{"formula": "InGaZnO4", "sg": "P2/m", "case": "Hf on In's site next to a vacancy of In, Ga and Zn ordered in rows, charge -1, spin 1/2, on the In site with 6 O at a mean 2.19 Å and the In site with 6 O at a mean 2.19 Å, about C1 symmetry, nucleus: In with 6 O at 2.10 to 2.26 Å, 2.23 Å from the atom with the most spin", "xc": "PBEsol on HSE06 geometries", "remark": "the isotropic part lacks core polarization", "A_iso(¹¹⁵In) [MHz]": -85.4, "b(¹¹⁵In) (A∥ = a + 2b) [MHz]": -1.72}